HSE06 hybrid DFT gives Sr<sub>2</sub>FeAs<sub>2</sub>O<sub>6</sub> (space group C2/m) a largest unsigned sphere-projected magnetic moment among iron sites of 3.44 μ_B.
HSE06 hybrid DFT gives C<sub>6</sub>H<sub>10</sub>CuN<sub>2</sub>O<sub>6</sub>S (space group P-1) a largest unsigned sphere-projected magnetic moment among copper sites of 0.76 μ_B.
HSE06 hybrid DFT predicts that ordered Cs<sub>0.5</sub>Na<sub>0.5</sub>VBr<sub>4</sub> (space group R-3) has a largest unsigned sphere-projected magnetic moment among vanadium sites of 1.75 μ_B.
HSE06 hybrid DFT gives CuMg14MnO16 (space group Pmmm) a largest unsigned sphere-projected magnetic moment among manganese sites of 4.04 μ_B and a largest unsigned sphere-projected magnetic moment among copper sites of 0.63 μ_B.
HSE06 hybrid DFT predicts that K<sub>2</sub>MoO<sub>2</sub>(PO<sub>4</sub>) (space group Fmm2) has a largest unsigned sphere-projected magnetic moment among molybdenum sites of 0.44 μ_B.
HSE06 hybrid DFT gives ZnCo<sub>4</sub>O<sub>8</sub> (zinc cobalt oxide) (space group C2/m) a largest unsigned sphere-projected magnetic moment among cobalt sites of 1.00 μ_B.
HSE06 hybrid DFT gives Ba<sub>2</sub>LuCu<sub>3</sub>O<sub>6</sub> (barium lutetium copper oxide) (space group P4/mmm) a largest unsigned sphere-projected magnetic moment among copper sites of 0.67 μ_B.
HSE06 hybrid DFT gives Fe<sub>3</sub>Pu(BO<sub>3</sub>)<sub>4</sub> (space group C2) a largest unsigned sphere-projected magnetic moment among plutonium sites of 4.45 μ_B, a largest unsigned sphere-projected magnetic moment among iron sites of 4.08 μ_B and a largest unsigned sphere-projected magnetic moment among oxygen sites of 0.12 μ_B.
HSE06 hybrid DFT gives Sr<sub>2</sub>CoOsO<sub>6</sub> (strontium cobalt osmium oxide) (space group P-1) a largest unsigned sphere-projected magnetic moment among cobalt sites of 2.64 μ_B, a largest unsigned sphere-projected magnetic moment among osmium sites of 0.89 μ_B and a largest unsigned sphere-projected magnetic moment among oxygen sites of 0.16 μ_B.
HSE06 hybrid DFT gives V6O13 (space group C2/m) a largest unsigned sphere-projected magnetic moment among vanadium sites of 0.82 μ_B and a largest unsigned sphere-projected magnetic moment among oxygen sites of 0.23 μ_B.
HSE06 hybrid DFT gives Sr<sub>2</sub>YMoO<sub>6</sub> (strontium yttrium molybdenum oxide) (space group P2<sub>1</sub>/c) a largest unsigned sphere-projected magnetic moment among molybdenum sites of 0.52 μ_B.
HSE06 hybrid DFT gives LaMo(PO<sub>4</sub>)<sub>2</sub> (space group P-3m1) a largest unsigned sphere-projected magnetic moment among molybdenum sites of 1.74 μ_B.
HSE06 hybrid DFT gives AcMo(BO3)2 (space group R-3) a largest unsigned sphere-projected magnetic moment among molybdenum sites of 1.79 μ_B.
HSE06 hybrid DFT gives MgFeF<sub>4</sub> (magnesium iron fluoride) (space group Cmmm) a largest unsigned sphere-projected magnetic moment among iron sites of 3.48 μ_B.
HSE06 hybrid DFT gives orthorhombic BrCl2ITi2 (space group Pmn21) a largest unsigned sphere-projected magnetic moment among titanium sites of 1.56 μ_B.
HSE06 hybrid DFT predicts that LaRhBi2 (space group P4/nmm) has a largest unsigned sphere-projected magnetic moment among rhodium sites of 0.62 μ_B.
HSE06 hybrid DFT predicts that K<sub>2</sub>TaF<sub>8</sub> (potassium tantalum fluoride) (space group P-1) has a largest unsigned sphere-projected magnetic moment among fluorine sites of 0.48 μ_B.
HSE06 hybrid DFT gives SrAg<sub>2</sub>TeO<sub>6</sub> (space group P2<sub>1</sub>/c) a largest unsigned sphere-projected magnetic moment among silver sites of 0.43 μ_B and a largest unsigned sphere-projected magnetic moment among oxygen sites of 0.16 μ_B.
HSE06 hybrid DFT predicts that Ag3InBr8 (space group C2/m) has a largest unsigned sphere-projected magnetic moment among silver sites of 0.22 μ_B and a largest unsigned sphere-projected magnetic moment among bromine sites of 0.20 μ_B.
HSE06 hybrid DFT predicts that CuFeO<sub>3</sub> (copper iron oxide) (space group R-3) has a largest unsigned sphere-projected magnetic moment among iron sites of 3.91 μ_B and a largest unsigned sphere-projected magnetic moment among copper sites of 1.04 μ_B.
HSE06 hybrid DFT gives Ce<sub>3</sub>O<sub>4</sub>Te (space group P4/mmm) a largest unsigned sphere-projected magnetic moment among cerium sites of 0.88 μ_B.
HSE06 hybrid DFT predicts that Ni<sub>2</sub>FeAsO<sub>6</sub> (space group R3) has a largest unsigned sphere-projected magnetic moment among iron sites of 3.97 μ_B, a largest unsigned sphere-projected magnetic moment among nickel sites of 1.71 μ_B and a largest unsigned sphere-projected magnetic moment among oxygen sites of 0.13 μ_B.
HSE06 hybrid DFT gives Ba<sub>3</sub>Zn<sub>2</sub>NpO<sub>9</sub> (barium zinc neptunium oxide) (space group P-3m1) a largest unsigned sphere-projected magnetic moment among oxygen sites of 0.30 μ_B.
HSE06 hybrid DFT gives manganese selenate (MnSeO<sub>4</sub>) (space group Cmcm) a largest unsigned sphere-projected magnetic moment among manganese sites of 4.23 μ_B. Experiment gives MnSeO4 (Cmcm) an ordered moment of 4.76 μB (α, NiSO4 type, for Mn, 5 K, neutron diffraction).